N2 on the Ti-ended clean TiN(111) slab (not dissociated, surface concentration 1.08E14 cm-2) was studied in RPBE (remark: the slab's magnetism is unchecked), where its shortest bond from adsorbate N to surface Ti equals 2.04 Å.